First-principles data

## BCr<sub>2</sub>In (P6<sub>3</sub>/mmc)
HSE06 results
remark: doubtful
E<sub>f</sub>: 0.39 eV/atom

## Cu<sub>3</sub>Sb (P6<sub>3</sub>/mmc)
r2SCAN results
resistivity ρ at 300 K: 18.4 μΩ-cm

## CsF<sub>6</sub>I (R-3)
r2SCAN results
one-third of the trace of the high-frequency dielectric tensor: 2.336
mean long-wavelength refractive index: 1.528
n<sub>e</sub> − n<sub>o</sub>: 0.022

## InS<sub>6</sub>Y<sub>3</sub> (R3)
r²SCANh results
theoretical energy band gap: 2.92 eV

## Bi<sub>4</sub>O<sub>4</sub>Se<sub>3</sub> (Amm2), (010) plane strained biaxially by -2.4%
HSE06 results
lowest zone-centre optic mode frequency (negative when imaginary): 27.77 cm-1

## CaMg<sub>5</sub>N<sub>4</sub> (C2)
PBEsol results
remark: doubtful
one-third of the trace of the high-frequency dielectric tensor: 6.566
mean long-wavelength refractive index: 2.562

## Ca<sub>4</sub>MgSr (P4/mmm)
SevenNet-0 (machine-learned potential) results
elastic constant C<sub>44</sub>: 10.78 GPa
ν (Hill average): 0.302
polycrystalline longitudinal elastic wave velocity v<sub>l</sub>: 3.781 km/s
polycrystalline transverse sound velocity: 2.013 km/s
Debye temperature (elastic): 194.7 K

## KLi<sub>2</sub>Sb (Fm-3m)
PBEsol results
elastic constant C<sub>44</sub>: 11.83 GPa
ν (Hill average): 0.250
polycrystalline longitudinal elastic wave velocity v<sub>l</sub>: 3.856 km/s
polycrystalline transverse sound velocity: 2.225 km/s
Debye temperature (elastic): 260.0 K

## ordered Sc<sub>2</sub>Te<sub>0.5</sub>Se<sub>2.5</sub> (C2)
r2SCAN results
directionally averaged hole effective mass (harmonic mean): 0.405 mₑ
alloy formation enthalpy from the R-3c parent compounds Sc<sub>2</sub>Se<sub>3</sub> and Sc<sub>2</sub>Te<sub>3</sub>: 16.49 meV per atom

## In<sub>4</sub>Li<sub>5</sub> (P-3m1)
r2SCAN results
E<sub>f</sub>: -0.38 eV/atom

## CsSe<sub>2</sub>Y (R-3m)
HSE03 results
theoretical energy band gap: 2.49 eV

## Ag<sub>6</sub>S<sub>2</sub>Se (I4/mmm)
PBEsol+U results
remark: without LO-TO splitting
ω<sub>max</sub>(Γ): 226 cm-1

## CsS<sub>2</sub>Sc (R-3m)
PET-MAD-S 1.6 (machine-learned potential) results
E<sub>f</sub>: -2.01 eV/atom

## Y3Au2Ga (P4/mmm), +1.5% uniaxial strain along [100], other dimensions held
r²SCAN+SOC results
D(E) averaged from about 0.2 eV below to about 0.2 eV above E<sub>F</sub>: 0.529 states/eV per atom
energy difference ΔE with respect to the unstrained lattice: 2.020 meV per atom
axial stress under uniaxial loading (tensile positive): 1.712 GPa

## BaCu<sub>2</sub>GeS<sub>4</sub> (P3<sub>1</sub>21)
r2SCAN results
remark: without LO-TO splitting
ω<sub>max</sub>(Γ): 389 cm-1

## AlGaRh<sub>2</sub>Y (Fmm2)
LDA results
remark: doubtful: it includes the strain energy of another functional's geometry
alloy formation enthalpy from the I4/mmm parent compounds YRh<sub>2</sub>Ga<sub>2</sub> and YRh<sub>2</sub>Al<sub>2</sub>: -7.379 meV per atom

## GeSi2 (Imma), -2% biaxial strain in the (001) plane
PBEsol results
energy difference ΔE with respect to the unstrained lattice: 8.534 meV per atom
mean in-plane normal stress in the tension-positive convention: -3.360 GPa

## β-Sn, (110) plane strained biaxially by -2%
r2SCAN results
lattice parameter a: 5.851 angstrom
unit-cell parameter c: 3.142 angstrom
density ρ: 7.335 g/cm³
mean nearest-neighbour distance: 3.029 angstrom
shortest Sn–neighbor distance in the first coordination shell: 3.029 angstrom
longest Sn bond length in the first coordination shell: 3.142 angstrom
lab value: unstrained Sn (A5, I41/amd): density 7.3 g/cm³ (298 K); unstrained Sn (β (tetragonal), I41/amd): a = 5.832, c = 3.182 Å

## HfInNb<sub>3</sub>Pt (P1)
PBEsol results
lowest zone-centre optic mode frequency (negative when imaginary): 56.16 cm-1

## Ta2AlCo5 (C222), +1.2% uniaxial strain along [100]
EAM (force field) results
lowest zone-centre optic mode frequency (negative when imaginary): 68.01 cm-1

## Ba<sub>2</sub>O<sub>6</sub>PtZr (Fm-3m)
mBJ results
theoretical energy band gap: 2.21 eV

## Cu<sub>2</sub>Ga<sub>2</sub>Hg<sub>2</sub>S<sub>5</sub>Te (P1)
r2SCAN results
E<sub>f</sub>: -0.47 eV/atom

## Ga<sub>4</sub>N<sub>2</sub>PSb (Cm)
HSE06 results
E<sub>f</sub>: -0.03 eV/atom

## A15 AuNb<sub>3</sub>, (111) plane strained biaxially by -1.5%
HISS results
D(E) averaged from about 0.2 eV below to about 0.2 eV above E<sub>F</sub>: 1.124 states/eV per atom
energy difference ΔE with respect to the unstrained lattice: 5.086 meV per atom
mean in-plane normal stress in the tension-positive convention: -3.188 GPa

## BiLaNa<sub>2</sub>S<sub>3</sub>Te (Pm), uniaxially strained by +1% along [001]
PBEsol results
lowest zone-centre optic mode frequency (negative when imaginary): 49.26 cm-1
one-third of the trace of the high-frequency dielectric tensor: 7.652
mean long-wavelength refractive index: 2.766

## half-Heusler TiPtGe (F-43m), +2% uniaxial strain along [111]
r2SCAN results
energy difference ΔE with respect to the unstrained lattice: 4.692 meV per atom
axial stress under uniaxial loading (tensile positive): 4.374 GPa

## AlAs<sub>2</sub>B<sub>5</sub>P<sub>4</sub> (P3m1)
GFN1-xTB (tight binding) results
average volume per atom: 13.9 A^3/atom

## AlAsBi<sub>3</sub>In<sub>3</sub> (Pmm2)
SevenNet-l3i5 (machine-learned potential) results
polycrystalline transverse sound velocity: 1.388 km/s
Debye temperature (elastic): 141.4 K

## AsHgP (R3m)
MACE-MPA-0 (machine-learned potential) results
remark: doubtful: it relaxed to a cell whose proportions differ from the given one's by over 8%
bulk elastic modulus: 24 GPa

## L10 AgPd, SL with (m, n) = (1, 1)
LDA results
D(E) averaged from about 0.4 eV below to about 0.4 eV above E<sub>F</sub>: 0.654 states/eV per atom

## InO<sub>6</sub>ScZn<sub>3</sub> (R3m), under 2 GPa
r2SCAN results
static dielectric constant κ: 11.5

## Hf<sub>2</sub>IrMn<sub>3</sub> (R-3m)
HSE06 results
remark: not the ground state
theoretical energy band gap: 0.00 eV